Calculated properties

When the band of the Si-O stretch of OH bonded to Si (mixed with the motion of the slab's own bonds; the higher in wavenumber of 2 such; 2 modes per cell) at the reacting site after the step O-H* + Mo(NtBu)2(NMe2)2 → O-Mo(NtBu)2(NMe2)* + HNMe2 on α-cristobalite SiO2(101) slab bearing 4.9 single silanols (≡Si-OH) per square nanometer of surface (A_cell = 1.6 nm²) is calculated with GGA-PBEsol (remark: not checked against measurements; the product may have lower forms; rough, from few k-points), the absolute IR intensity A per cell (E ∥ surface, both directions summed) is 240 km/mol. When a zero-bias junction of FE Hf0.5Zr0.5O2(001) (Pca2_1) with O-terminated RuO2(100) on both sides (10 cation planes thick, ordered alloy, rutile RuO2 strained to fit the film, abrupt single-domain model, polarization counted from cubic fluorite) is calculated with r2SCAN+rVV10 (remark: not checked against measurements), the second in-plane principal strain ε2 of the electrode lattice-matched to the film (tension positive) is -4.0 % and the algebraically larger principal strain of the electrode made commensurate with the film (compression negative) is -1.3 %. When Ni(CH2CHCH2)Cp adsorbed on Ni/Si-terminated NiSi(111) precovered with 5.2 Cl per nm² (lateral cell area: 1.16 nm²) is calculated with rev-vdW-DF2 (remark: this method missed its lab check on clean surfaces; the search may have missed a lower arrangement of the layer; it binds differently on the clean surface), the change in E_ads with respect to the pristine surface (positive = less strongly bound) is 1.24 eV. When an N vacancy near the SiO2/polar-Al0.25Ga0.75N interfaces (3.2 Å into the Al0.25Ga0.75N from interface 2, the N face, (000-1), of Al0.25Ga0.75N against SiO2, at a site bonded to 2 Al + 2 Ga, Fermi level at the VBM of Al0.25Ga0.75N, against N2 molecules) is calculated with r²SCAN (remark: one site in one model; not checked against measurements), the formation energy for a defect charge of -1 is 7.70 eV. We ran r2SCAN molecular dynamics on a recoiling Te atom in Sb2Te3 (tetradymite structure, bonded to 6 Sb, 140-atom cell at 0 K, at r2SCAN+rVV10's lattice, kicked about 3° off the line of one of its bonds, towards that neighbour, 3° from pointing at a bonded neighbour, 132° from the c axis, on a line that passes 0.2 Å from the Sb atom 3.2 Å ahead) (remark: not checked against measurements) and found that its stored energy E_stored of the relaxed displacement damage from a primary knock-on atom of 9.09 eV is 1.10 eV and its stored energy E_stored of the relaxed displacement damage from a primary knock-on atom of 9.95 eV is 1.10 eV. We ran r2SCAN+rVV10 on the reaction O-H* + InMe2Cl → O-InMeCl* + CH4 (first ligand exchange) on hydroxylated bixbyite In2O3(111), OH_br density = 3.4 nm⁻² (br = bridging) (lateral cell area of 1.78 nm²) (remark: this method missed its lab check on barriers; a higher saddle may lie on the way) and found that its activation energy with respect to the adsorbed reactant is 1.42 eV, its transition-state energy relative to the separated reactants is -0.77 eV and its reverse activation energy from the adsorbed products is 1.54 eV. When PtSSe (Se-Pt-S upward) on PtSe2, AbC AcB stacked heterobilayer (anion positions in capital letters, lowest plane first, strained to remove the lattice mismatch) is calculated with optB86b-vdW (remark: not checked against measurements), the E_VBM − E_vac (top side) is -5.978 eV and the CB edge position vs. top vacuum level is -5.263 eV. When the aqueous equilibrium [Pb(C2H7NO)(H2O)3]²⁺ + C2H7NO ⇌ [Pb(C2H7NO)2(H2O)2]²⁺ + H2O (ligand, in any protonation state: ethanolamine) is calculated with r2SCAN-D4/SMD//B3LYP-D4 with 12 explicit outer waters (remark: the same calculation in ωB97M-V/SMD missed its lab check; the method's mean absolute error on like measurements is 2.9 log units; a structure keeps a stray imaginary mode), the decadic logarithm of the complexation constant at 25 °C is 2.7. We ran rev-vdW-DF2 on SiH3N(CH3)2 at Si-terminated WSi2(112) (tetragonal polymorph) precovered by 4.0 N(CH3)2 per nm² (lateral cell area: 1.24 nm²) and found that its internal C-N bond length of the adsorbate is 1.45 Å, its internal N-Si bond length of the adsorbate is 1.72 Å and its longest intra-adsorbate Si-H bond length is 1.51 Å. We ran ωB97M-V/SMD//B3LYP-D4 with no outer waters on the aqueous equilibrium [As(C6H4O2)(OH)4]⁻ + C6H6O2 ⇌ [As(C6H4O2)2(OH)2]⁻ + 2 H2O (ligand, in any protonation state: catecholate) (remark: not checked against measurements, and ωB97M-V/SMD's mean absolute error on binding constants is 9.3 log units) and found that its decadic logarithm of Keq at 25 °C is 6.2 and its standard reaction Gibbs energy at 25 °C is -35.2 kJ mol⁻¹. When the etch step (*NH)2(*O)SiF + HF(g) + NH3(g) → (*NH)2SiF2 + *OH + NH3(g) (HF breaking the Si-O back bond, with NH3 as the proton's relay) on Si2N2O (amorphous, surface groups per nm²: 1.7 NH2, 3.4 OH, 3.4 NH) (site: Si, initial bonds (Å): F 1.59, O 1.64, N 1.69, N 1.71, bond broken: 1.64 Å, cell area: 1.18 nm²) is calculated with HSE06-D3(BJ)//r2SCAN+rVV10 (remark: r2SCAN+rVV10 missed its lab check on barriers; its edge-sharing tetrahedra may be unusually reactive; one patch of a glass that a learned potential made; one site of one small amorphous model; the surface is metastable, as it has a lower form), the transition-state energy relative to the separated reactants is -0.25 eV and the reverse activation energy relative to the adsorbed products is 0.76 eV. When orthorhombic nickel monogermanide [Pnma, no. 62] (isostructural with MnP, axes chosen so that b < a < c, pulled parallel to [001], only the axial stress nonzero) is calculated with r²SCAN, the bond length d of the most stretched Ni–Ni pair at a tensile strain of 7.5% is 3.075 Å, the bond length d of the most stretched Ni–Ni pair at a tensile strain of 8.1% is 3.102 Å, the bond length d of the most stretched Ni–Ni pair at a tensile strain of 8.5% is 3.119 Å, the bond length d of the most stretched Ni–Ni pair at a tensile strain of 8.8% is 3.139 Å, the bond length d of the most stretched Ni–Ni pair at a tensile strain of 9.1% is 3.187 Å and the bond length d of the most stretched Ni–Ni pair at a tensile strain of 9.4% is 3.557 Å. When a Cl atom (bonded to 3 Pt of the surface) of the adsorbed product of the step MoOCl4 → MoOCl3* + Cl* on bare Pt(111) (coverage 0.94 per nm²) is calculated with r2SCAN on r2SCAN+rVV10 geometries (remark: the program warned about the relaxation's electronic state; the product may have lower forms), the ground-state Bader charge of Cl is -0.29 e, the Bader atomic charge q(Cl) in the core-hole final state, hole charge counted is 0.04 e and the adsorbate's uptake of Bader electrons in response to core ionisation (overstates the charge transfer) is 0.70. When gaseous Sb(OEt)2 (name: diethoxoantimony) is calculated with G0W0@ωB97X-D3(BJ)//ωB97X-D3(BJ) (remark: not checked against measurements), the negative of the energy of occupied level 19 relative to vacuum, counted from the highest, degenerate levels grouped is 20.3 eV, the negative of the energy of occupied level 20 relative to vacuum, counted from the highest, degenerate levels grouped is 20.6 eV, the negative of the energy of occupied level 21 relative to vacuum, counted from the highest, degenerate levels grouped is 23.9 eV, the negative of the energy of occupied level 22 relative to vacuum, counted from the highest, degenerate levels grouped is 30.1 eV and the negative of the energy of occupied level 23 relative to vacuum, counted from the highest, degenerate levels grouped is 30.5 eV. We ran rev-vdW-DF2 on H2/Ru(10-15) with 2.4 preadsorbed C6H5C2H5 per nm² (1.69 nm² cell, PhEt: ethylbenzene) (remark: this method missed its lab check on clean surfaces; an adsorbed state may be short-lived; it may split as it lands; the clean surface's cell may differ in width; it binds differently on the clean surface) and found that its change in E_ads with respect to the pristine surface (positive = less strongly bound) is 0.53 eV. We ran PBE0-D3(BJ)//ωB97X-D3(BJ) on gaseous CoCp(C2Me2)(CO) (name: (2-butyne)(carbonyl)(cyclopentadienyl)cobalt) (remark: not checked against measurements) and found that its anion vertical detachment energy (after anion rearrangement) is 1.55 eV.